Calculated properties

Calculations on Mo2Ti2S3Te5 (space group P3m1) with optB88-vdW yield a N(E) within ~0.4 eV of EF of 0.462 states/eV per atom.

With HSE06 hybrid DFT, we obtain for Pt3MnLa2As4 (space group P-4m2) (antiferromagnetic order between adjacent (110) planes) a N(E) within ~0.4 eV of EF of 0.260 states/eV per atom and a max. atomic spin moment ms of 4.222 μ_B.

With r2SCAN+rVV10, we obtain for Zn2AuPdTi8 (space group I4/mmm) a N(E) within ~0.4 eV of EF of 0.647 states/eV per atom.

Calculations on Cr3Zr4C2N5 (space group R3m) with r2SCAN meta-GGA yield a N(E) within ~0.4 eV of EF of 0.324 states/eV per atom, a spin polarisation near the Fermi level of 29.45 % and a max. atomic spin moment ms of 2.782 μ_B.

Calculations on TaSnSi6C4Ge4 (space group Amm2) with OFR2 yield a N(E) within ~0.4 eV of EF of 0.296 states/eV per atom.

Calculations on RuIrMnTi (space group P4_2/mmc) with r2SCAN meta-GGA yield a N(E) within ~0.4 eV of EF of 0.487 states/eV per atom, a spin polarisation near the Fermi level of 71.86 %, a max. atomic spin moment ms of 3.744 μ_B and an energy relative to the F-43m ordering of -21.13 meV atom⁻¹.

Calculations on CdCu2GeTe4 (space group Ama2) with AM05 yield a N(E) within ~0.4 eV of EF of 0.400 states/eV per atom.

With rVV10, we obtain for Ga3Pt5 (space group Pbam) (uniaxial strain ε = -3% along [001]) a N(E) within ~0.4 eV of EF of 0.287 states/eV per atom.

With r2SCAN+rVV10, we obtain for TaNb2Si6 (space group I212121) (I212121 order with 67% unlike pairs) a N(E) within ~0.4 eV of EF of 0.295 states/eV per atom and an energy relative to the C222 ordering of 0.047 meV atom⁻¹.

Calculations on Ba3FeSb2O6 (space group P-3m1) with WC yield a N(E) within ~0.4 eV of EF of 0.445 states/eV per atom, a spin polarisation near the Fermi level of -51.33 % and a max. atomic spin moment ms of 3.638 μ_B.

With r2SCAN+SOC, we obtain for AgAl5 (space group Pmma) a N(E) within ~0.4 eV of EF of 0.340 states/eV per atom.

Calculations on AlPt2 (space group Pnma) with DFT (PBEsol) yield a N(E) within ~0.4 eV of EF of 0.369 states/eV per atom.

Calculations on SnCoCuSe4 (space group Imma) with DFT (PBEsol) yield a N(E) within ~0.4 eV of EF of 0.378 states/eV per atom, a VRH shear modulus G of 35.59 GPa, a VRH-averaged elastic modulus E of 93.12 GPa, a Poisson's ratio (Hill) of 0.308, a longitudinal wave speed cL in a polycrystal of 4.444 km/s and a transverse sound velocity vt of the polycrystalline aggregate of 2.341 km/s.

Calculations on Zn6Cu4PdNi (space group I4/mmm) with r2SCAN+rVV10 yield a N(E) within ~0.4 eV of EF of 0.311 states/eV per atom.

Calculations on TaNb (space group P4/nmm) with r2SCAN meta-GGA yield a N(E) within ~0.4 eV of EF of 1.318 states/eV per atom and an energy relative to the Fd-3m ordering of -8.453 meV atom⁻¹.

With r2SCAN meta-GGA, we obtain for In8CuCoNi2 (space group P422) a N(E) within ~0.4 eV of EF of 0.543 states/eV per atom, a VRH shear modulus G of 24.54 GPa, a VRH-averaged elastic modulus E of 66.80 GPa, a C11 of 127.9 GPa, a C12 of 73.92 GPa and a C13 of 65.17 GPa.